Computed values

According to LDA, PdAl₂ in Fm3̄m, No. 225 has a bulk modulus of 127 GPa.